Calculated properties

Zn2HgP6F6 (space group C2/m, monoclinic) / r2SCAN+rVV10 / average distance from the P site to the atoms in its nearest-neighbour shell: 2.252 Å
C18H10Cl2P2O4 (space group P21/c) / r2SCAN+D3(BJ) / average distance from the P site to the atoms in its nearest-neighbour shell: 1.768 Å
C13H10P4O5 (space group C2, monoclinic) / r2SCAN+D3(BJ) / average distance from the P site to the atoms in its nearest-neighbour shell: 1.444 Å
Zr3PdNi3P4 (space group Pm, monoclinic) / DFT-r2SCAN / average distance from the P site to the atoms in its nearest-neighbour shell: 2.527 Å
InGeP (space group Cm, monoclinic) / DFT-PBEsol / average distance from the P site to the atoms in its nearest-neighbour shell: 2.768 Å
Al2P4N3As3 (space group Amm2, orthorhombic), at the lattice parameters of Al2B4N3As3 / r2SCAN+D3(BJ) (remark: doubtful: a label or description may not fit the structure that was computed) / average distance from the P site to the atoms in its nearest-neighbour shell: 1.896 Å